- K2PdSi5S12 (P4/mbm), point defect P_{S}: the study of a defect (r²SCAN, against HSE06's band edges) acceptor-related emission peak energy 1.47 eV, E_form (mid-gap Fermi level, growth conditions favoring the defect) 2.12 eV
- MgZnMnO4 (P4122): r²SCAN+U mass density 4.87 g/cm^3, energy relative to competing phases -35 meV per atom
- TiV2Tc2Co (Pmma): r2SCAN formation enthalpy -0.4 eV per atom
- Hf6Hg4C5 (C2/m), (001) surface: r2SCAN surface energy 0.5 J m-2
- GdAg7V8F48 (C2/m): r2SCAN (remark: the magnetic order is undecided) magnetization M 0.1 μB/atom
- La2Pt5Bi3 (Ibam), (101) surface: r2SCAN work function Φ 4.0 eV
- Fe2Co2GaTe (P-6): r2SCAN mass density 7.39 g/cm^3, crystal binding energy relative to isolated atoms 3.95 eV per atom, DOS(E_F) 0.297 per eV per atom
- AgMn2Si2Te6 (P-31c): r2SCAN K_0 40 GPa
- BaScSi (P4/nmm): r²SCAN+rVV10 mean energy for a set of vacant lattice sites 1.42 eV
- CsGa3Te4 (Cmmm): r²SCAN+rVV10 average volume per atom 34 Å³/atom
- NiRh3 (Pm-3m): r2SCAN mass density 11.61 g/cm^3, crystal binding energy relative to isolated atoms 5.22 eV per atom, DOS(E_F) 0.945 per eV per atom
- CuGe10SbTe12 (P-3m1): r²SCAN+D4 average volume per atom 27 Å³/atom
- MgCo3B2 (P6/mmm): r2SCAN average volume per atom 10 Å³/atom
- Nb3Ru (Fm-3m), interstitial H: r2SCAN change in total magnetic moment of the cell on adding one H atom 0.00 μB
- K2SbAsF10 (P1): HSE06 calculated energy band gap 5.0 eV
- RbTm5TeS7 (Cm): r2SCAN clamped-ion permittivity ε_∞ computed with the r2SCAN functional 5.45
- W9O25 (P2/m): HSE06 mass density 7.33 g/cm^3, energy relative to competing phases -4 meV per atom
- Sc3Ti4WRu4Os4 (Fm-3m): r2SCAN mass density 11.47 g/cm^3, crystal binding energy relative to isolated atoms 6.67 eV per atom, DOS(E_F) 0.207 per eV per atom
- Sc2Co3Ga (R-3m): r2SCAN shear modulus G 61 GPa, tensile modulus 156 GPa
- W2Co3Si (P63/mmc), (11-23) surface: r2SCAN surface energy 3.1 J m-2
- lithium tungstate-I: PBE0 calculated E_g^dir 7.72 eV, calculated E_g^SOC 7.64 eV, mass density 4.54 g/cm^3; vs measured: optical gap = 3.5 eV (indirect-transition Tauc fit, Kubelka-Munk Tauc plot)
- Ca7Bi2S10 (C2/m), no spin: r²SCAN+rVV10 average volume per atom 24 Å³/atom
- Cs2Ta(O2)ClF4 (Cmc21): r²SCAN+rVV10 K_0 14 GPa
- C40 TaGe2 (P6422): PBEsol magnetization M 0.0 μB/atom
- Li2Nb3O6 (P-31m): r2SCAN formation enthalpy -2.6 eV per atom
- samarium tantalum oxynitride (Pmn21): r2SCAN mass density 9.83 g/cm^3
- Y2ZnF8 (C2): r2SCAN formation enthalpy -3.9 eV per atom
- Ac2NTe (P4/nmm): r2SCAN mass density 8.36 g/cm^3, crystal binding energy relative to isolated atoms 5.08 eV per atom, DOS(E_F) 0.481 per eV per atom
- CoNiSi2 (R3), (2-1-16) surface, non-spin-polarized: r2SCAN surface energy 1.6 J m-2
- YFe4Ge2 (P42/mnm): r2SCAN magnetization M 1.4 μB/atom
- bismuth oxide (P2/c): r²SCAN+D4 energy relative to competing phases 27 meV per atom
- AlNbTe2 (P-3m1), (10-11) surface: PBEsol surface energy 0.1 J m-2